Calculated properties

crystal, case, theory, remark, C_Q (e²qQ/h) of ¹⁷O [MHz]
amorphous InGaZnO4 quenched at 270 K/ps, "O atom (bonded to 2 In, 1 Ga and 1 Zn; 3.49 Å from the defect) at interstitial H (charge +1; as a hydroxyl; nearest metals Ga at 2.4 Å, In at 2.6 Å, In at 2.8 Å, Zn at 2.9 Å and Ga at 3.1 Å)", LAK on r2SCAN geometries, such values missed their lab check; a learned potential made the glass, 2.84